Computed values

1. NbN (space group P4/nmm, no. 129): r²SCAN magnetic moment per atom 0.0 μB per atom
2. SrMgIr (space group P4/nmm): r2SCAN+rVV10 magnetic moment per atom 0.0 μB per atom
3. Ca10LaPd10F63 (space group P3): PBEsol magnetic moment per atom 0.0 μB per atom
4. NiPd4SnSi (space group P4/mmm, no. 123): r²SCAN magnetic moment per atom 0.0 μB per atom
5. barium oxyapatite (Ba10O(PO4)6): r²SCAN magnetic moment per atom 0.0 μB per atom
6. Cu6SbAsS8 (space group P-42m): r²SCAN magnetic moment per atom 0.0 μB per atom
7. Ti3CO2 (space group Fddd, no. 70): r²SCAN magnetic moment per atom 0.0 μB per atom
8. NaCaHO (space group P21/m): r2SCAN+rVV10 magnetic moment per atom 0.0 μB per atom
9. NaCrF6 (space group Pnma, no. 62): r2SCAN+U+rVV10 (remark: the magnetic order is undecided) magnetic moment per atom 0.1 μB per atom
10. NbGaSi (space group Fdd2, no. 43): HSE06 magnetic moment per atom 0.0 μB per atom
11. Pd12Ag6Tl (space group R-3, no. 148): r²SCAN magnetic moment per atom 0.0 μB per atom
12. Cd3Te2Cl2 (space group P42/nmc, no. 137): r2SCAN+rVV10 magnetic moment per atom 0.0 μB per atom
13. AgNpO4 (space group R-3m, no. 166): r²SCAN magnetic moment per atom 0.0 μB per atom
14. Lu3Hf2N5 (space group R-3m): r²SCAN magnetic moment per atom 0.0 μB per atom
15. Au4AlO2 (space group R-3m): r²SCAN magnetic moment per atom 0.0 μB per atom
16. Sc3Hf2N5 (space group I4/mmm, no. 139): r²SCAN magnetic moment per atom 0.0 μB per atom